First-principles data

C10H10Cl4N2Pt in C2/m / HSE06+D3(BJ) / computed smallest direct gap: 1.995 eV
ordered SrZn$_2$Sn$_{0.25}$Ge$_{0.25}$Si$_{1.5}$ in I-42m, at 5 GPa / DFT-r2SCAN / relative volume change: -6.222 %
Ti$_4$O$_5$ in I4/m, (001)-plane biaxial strain: -2% / GFN1-xTB (tight binding) / computed energy gap: 0.00 eV
Pb$_2$Zn$_5$S$_5$Se$_2$ in R3m, lattice fixed to that of Cd$_2$Zn$_5$S$_5$Se$_2$ / DFT-PBEsol / computed energy gap: 0.86 eV
Ca$_2$PdIrIn in Pmmm / PET-OMat-S (machine-learned potential) / cell volume per atom: 23.0 Å³ per atom
ordered GaSe$_{0.5}$S$_{0.5}$ in R3m, (0001)-plane biaxial strain: -1% / PET-OMat-S+D3(BJ) (machine-learned potential) / lowest optical phonon frequency at Γ (imaginary shown as negative): 59.54 cm-1
NpPt in Cmcm, (001)-plane biaxial strain: +3% / DFT-PBEsol / magnetic moment per atom: 1.97 μ_B/atom
TiNb5Al2 in P-4m2 / DFT-HSE06 / cell volume per atom: 17.1 Å³ per atom